## Hf2Ni3Cu3 [R32], on the lattice of Ti2Ni3Cu3
PBEsol results
D(E) averaged from about 0.2 eV below to about 0.2 eV above E_F: 0.411 states/eV per atom

## tetragonal InCuMg2Se4 [No. 82], under 6 GPa pressure
r2SCAN results
orientationally averaged effective hole mass (harmonic average): 0.663 m₀

## TiGeSi2O8 [Pm]
rigid-ion Morse (force field) results
lowest optical-branch frequency at the BZ center (negative for an imaginary mode): 112.0 cm^-1

## D022 Pd3Nb, biaxial ε_∥ = -2.4%, (001) plane
r2SCAN results
reflectance at 589 nm: 54.11 %
n at 589 nm: 4.724
absorption index k at 589 nm: 2.900
n at 193 nm: 0.931
absorption index k at 193 nm: 2.331